DFT results

We ran r2SCAN meta-GGA on magnesium tin oxide (MgSn<sub>2</sub>O<sub>3</sub>) (No. 62) and found that its enthalpy of formation is -1.84 eV per atom.
When a neutral vacancy on the O sublattice (V<sub>O</sub>) in cassiterite (SnO<sub>2</sub>) is calculated with r2SCAN meta-GGA, the change in net spin moment caused by a single vacancy is 0.00 μ_B.
We ran r2SCAN meta-GGA on the (112) surface of MnRhGe (Pnma) and found that its E<sub>vac</sub> − E<sub>F</sub> is 4.59 eV.
We ran r2SCAN meta-GGA on barium iridium oxide (Ba<sub>7</sub>Ir<sub>6</sub>O<sub>19</sub>) (No. 12) and found that its bulk modulus B is 113 GPa.
When cesium bismuth magnesium selenide (CsBiMgSe<sub>3</sub>) (No. 11) is calculated with r2SCAN+rVV10, the average volume per atom is 33.8 Å³ per atom.
We ran DFT (PBEsol) on vanadium gallium nitride (V<sub>2</sub>GaN) (No. 194) and found that its magnetic moment per atom is 0.00 Bohr magnetons per atom.
We ran r2SCAN meta-GGA on the Cu-Al compound Cu<sub>8</sub>Al (No. 139) and found that its average volume per atom is 11.7 Å³ per atom.
We ran HSEsol on Lu<sub>12</sub>Y<sub>11</sub>MoO<sub>48</sub> (No. 8) and found that its enthalpy of formation is -3.08 eV per atom.
We ran r2SCAN+rVV10 on cesium calcium hydride (Cs<sub>2</sub>CaH<sub>4</sub>) (No. 139) and found that its mass density is 3.24 g/cm^3, its energy above the lowest-energy combination of other phases is -3 meV per atom and its energy of cohesion is 2.35 eV per atom.
When the Ca-La-Ni compound CaLa<sub>2</sub>Ni<sub>6</sub> (No. 191) is calculated with r2SCAN meta-GGA (remark: the magnetic order is undecided), the magnetic moment per atom is 0.00 Bohr magnetons per atom.
We ran r2SCAN meta-GGA on the Hf-Pd-Zn compound Hf<sub>2</sub>Pd<sub>3</sub>Zn (No. 164) and found that its mass density is 12.14 g/cm^3, its energy above the lowest-energy combination of other phases is 80 meV per atom, its energy of cohesion is 5.07 eV per atom and its N(E<sub>F</sub>) is 0.57 per eV per atom.
When silver lead sulfide (Ag<sub>3</sub>PbS<sub>4</sub>) (No. 121) is calculated with r2SCAN+rVV10, the average volume per atom is 24.1 Å³ per atom.
When B<sub>31</sub>AsN<sub>32</sub> (No. 44) is calculated with HSE06+D3, the average volume per atom is 9.0 Å³ per atom.
When scandium indium sulfide (Sc<sub>3</sub>InS<sub>6</sub>) (No. 146) is calculated with HSE06 hybrid DFT, the magnetic moment per atom is 0.00 Bohr magnetons per atom.
When the (011) surface plane of lanthanum germanide (La<sub>5</sub>Ge<sub>4</sub>) (No. 62) is calculated with r2SCAN meta-GGA, the surface energy is 0.99 J/m^2.
We ran r2SCAN meta-GGA on Pt<sub>4</sub>Sr<sub>2</sub>SbAs<sub>2</sub> (No. 119) and found that its mass density is 10.30 g/cm^3, its energy above the lowest-energy combination of other phases is 54 meV per atom, its energy of cohesion is 4.70 eV per atom and its N(E<sub>F</sub>) is 0.51 per eV per atom.
We ran r2SCAN meta-GGA on the (131) surface plane of yttrium gold silicide (YAu<sub>4</sub>Si<sub>2</sub>) (No. 65) and found that its E<sub>vac</sub> − E<sub>F</sub> is 4.66 eV.
When Zr<sub>3</sub>SiC (010) (No. 63) (slab: large) is calculated with RPBE, the E<sub>ads</sub>(H) from RPBE is -0.84 eV.
When the (001) surface plane of zinc iridium tungsten nitride (Zn<sub>18</sub>IrW<sub>17</sub>N<sub>36</sub>) (No. 1) is calculated with r2SCAN meta-GGA, the surface energy is 1.40 J/m^2.
When ZnCaGeO<sub>4</sub> (No. 62) is calculated with r2SCAN+U, the magnetic moment per atom is 0.00 Bohr magnetons per atom.
We ran r2SCAN meta-GGA on MoIr2 (Pnma) and found that its computed energy gap is 0.00 eV.
We ran r2SCAN meta-GGA on nickel copper silicide (Ni<sub>2</sub>CuSi<sub>4</sub>) (No. 166) and found that its mass density is 5.28 g/cm^3, its energy above the lowest-energy combination of other phases is 31 meV per atom, its energy of cohesion is 4.83 eV per atom and its N(E<sub>F</sub>) is 0.23 per eV per atom.
When zirconium carbide (Zr<sub>3</sub>C<sub>2</sub>) (No. 70) is calculated with r2SCAN meta-GGA, the average volume per atom is 15.7 Å³ per atom.
We ran r2SCAN meta-GGA on the (11-20) surface plane of iridium oxide (IrO<sub>3</sub>) (No. 167) (remark: on (11−20), next to Ir and O) and found that its r2SCAN dissociative adsorption energy of H<sub>2</sub> (adjacent fragments) is -1.27 eV.